compound  symmetry  system  functional  DOS within ~0.2 eV of E_F [states/eV per atom]
Ba2CaNbS6  C2/m  under 4 GPa pressure  r²SCAN  0.535